Simulation summary

At the PBE level, the (010) surface of SnSi3CGe3 [Cm] (5.8 Å film) shows an electron work function of 4.96 eV. At the revPBE level, VTiSi4(010) [Amm2] (thickness t = 3.5 Å) shows an electron work function of 4.36 eV. At the LDA level, the (110) surface of PtAgCu2 [Pmm2] (6.6 Å film) (remark: doubtful) shows an electron work function of 5.26 eV. According to PBE, a (110) film of WGeSi (about 9 Å thick, with V for the outermost Ge) has an electron work function of 4.85 eV.